Calculated properties

crystal, space group, system, functional, remark, result
Hf4GeSi, No. 124, "Zr_Hf, on 1 of 16 sublattice sites", DFT-PBEsol, -, density of states within about 0.4 eV of the Fermi level 0.467 states/eV per atom
LiSc2NbO6, R3, "Ti substituting for Nb, 1 in 4", DFT-HSE06, -, theoretical widest gap near the Fermi level 4.232 eV; theoretical gap between filled and empty levels 0.953 eV; net spin moment of the cell 1 μB
In7N3P3As, No. 8, "Pb_In (site 3 of 7), on 1 of 14 sublattice sites", DFT-r2SCAN, -, substitution energy 1.7 eV
Fe7Ni, I4/mmm, -, OFR2, -, density of states within about 0.4 eV of the Fermi level 0.777 states/eV per atom; spin polarisation near the Fermi level -32.46 %; largest spin moment on one atom 2.685 μB
thorium(IV) sulfide, No. 225, "(110) slab, film 11.7 angstroms in thickness", PBEsol+SOC, -, ionization potential 4.7 eV
ScZrP2, P4/mmm, -, DFT-r2SCAN, -, lattice constant a 3.749 Å; lattice constant c 5.292 Å
Si2GeSn, No. 40, "V_Sn⁰, 32-site supercell, all Δμ = 0 relative to the elemental phases", DFT-HSE06, doubtful: it includes the strain energy of another functional's geometry, formation energy 0.4 eV
Sc5SbBi4, No. 71, "V_Sc⁰ (site 2 of 3), supercell of 30 atoms", DFT-r2SCAN, -, density of states within about 0.4 eV of the Fermi level 0.314 states/eV per atom
CdPSe2S, No. 12, "ultrathin sheet, 2-layer", LDA+SOC, -, theoretical smallest direct gap 1.584 eV
Ta8Pt, No. 139, "(100) slab, film 4.8 angstroms in thickness", r²SCAN+SOC, doubtful: it includes the strain energy of another functional's geometry, surface energy 3.3 J/m²
In5Ga2P6As, No. 160, "P_i⁰, 42-site supercell, all Δμ = 0 relative to the elemental phases", DFT-HSE06, doubtful: it includes the strain energy of another functional's geometry, formation energy 3.0 eV
AgCu4Al2, -, "(100) slab, ca. 8 Å thick, in the ordered crystal's own setting", DFT-HSE06, -, density of states within about 0.2 eV of the Fermi level 0.318 states/eV per atom
Hf3Si, -, "(100) slab, roughly 11 angstroms thick", DFT-PBEsol, -, lattice constant a 5.325 Å; lattice constant b 10.78 Å; mean distance to the nearest neighbour 2.693 Å; height between the outermost atoms 9.976 Å
Co2PdAl3, No. 123, -, SevenNet-l3i5 (machine-learned potential), -, lowest optical phonon at the zone centre (negative if imaginary) 82.88 cm⁻¹
Y2GeCl2, R-3m, -, HSE06+D3, -, lattice constant a 4.065 Å; lattice constant c 28.15 Å; density 3.973 g/cm³; mean distance to the nearest neighbour 2.819 Å; mean spacing of the layers 9.384 Å
YZr11, No. 191, "V_Zr⁰ (next to 2 Y and 10 Zr), supercell of 36 atoms, under zirconium-rich conditions", DFT (LDA), doubtful: it includes the strain energy of another functional's geometry, formation energy 2.5 eV
CsRbBrI, No. 123, -, DFT (LDA), doubtful: it includes the strain energy of another functional's geometry, formation energy -1.9 eV per atom
TaAu2Cu, No. 123, -, DFT-PBEsol, -, elastic Debye temperature 242.4 K
RuPt, No. 187, "(11-20) slab, film 4.1 angstroms in thickness", DFT-r2SCAN, -, surface energy 2.5 J/m²
Ni2ZnAl2, No. 164, "(0001) slab, film 4.9 angstroms in thickness", DFT-r2SCAN, doubtful, work function 4.5 eV
SrMg2Zn9, No. 12, "V_Zn⁰ (site 1 of 3), supercell of 36 atoms", EV93, -, density of states within about 0.4 eV of the Fermi level 0.271 states/eV per atom
Nb2Ni7, No. 12, "(001) slab, film 11.7 angstroms in thickness", rMS-RPBEl, doubtful: it includes the strain energy of another functional's geometry, surface energy 2.5 J/m²
chalcopyrite copper aluminum telluride, -, "Cd_Cu, on 1 of 8 sublattice sites", DFT-HSE06, doubtful: it includes the strain energy of another functional's geometry, substitution energy 1.5 eV
RbCrSnSe4, No. 6, -, LC-ωPBE, -, theoretical widest gap near the Fermi level 5.810 eV; theoretical gap between filled and empty levels 5.810 eV; largest spin moment on one atom 3.112 μB